## RbNaTa2O6 (rubidium sodium tantalum oxide) (P4/mmm), lattice fixed to that of KNaTa2O6
DFT (PBE) results
average nearest-neighbor distance ⟨dNN⟩: 2.155 Å
Rb-site bond length averaged over the 12 nearest neighbours: 2.868 Å